When TaW7 (C2/m, monoclinic) (-1.5% biaxial strain in the (001) plane) is calculated with PBEsol, the near-Fermi-level density of states (DOS, window half-width ≈ 0.2 eV) is 0.395 states/eV per atom, the strain energy E_s is 12.36 meV atom⁻¹ and the average in-plane stress (tensile positive) is -8.026 GPa.
We ran PBEsol on ordered Ga0.5Al0.5P (R3m, rhombohedral) and found that its softest optical mode frequency at q = 0 (negative if unstable) is 71.50 cm⁻¹, its average high-frequency dielectric constant is 9.437 and its long-wavelength index of refraction (isotropic average) is 3.072.
When ScB5P6 (Amm2, orthorhombic) (on the lattice of AlB5P6) is calculated with PBE+D3(BJ), the mean NN distance is 1.876 Å and the average distance from the Sc site to its 3 nearest neighbors is 2.254 Å.
We ran r²SCAN on Cd3VRhO6 (P-1, triclinic) and found that its magnetic moment is 0.2 μ_B/atom.
We ran HSE06 on wurtzite SiGe (P63mc) and found that its theoretical lowest direct bandgap is 1.142 eV.
When LuYGa2O6 (P4/mmm, tetragonal) is calculated with PBE, the density is 7.467 g/cm3, the mean NN distance is 2.064 Å, the unit cell dimension a is 5.396 Å, the lattice parameter c is 3.814 Å and the average distance from the Ga site to its 6 nearest neighbors is 1.907 Å.
We ran PBEsol on RuCo2NiSi8 (C2/m) (-0.5% biaxial strain in the (010) plane) and found that its theoretical VBM–CBM gap is 0.0 eV.
When a two-dimensional crystal of CdF2 (+3.2% uniaxial strain along a shortest lattice vector) is calculated with r²SCAN (remark: doubtful), the reciprocal of the direction-averaged inverse hole effective mass is 2.159 m_e.